HSE06 gives Tb2B (space group R-3m, no. 166) a density of states within about 0.2 eV of the Fermi level of 0.584 states/eV per atom, a spin polarisation near the Fermi level of -14.05 % and a largest spin moment on one atom of 6.176 μB.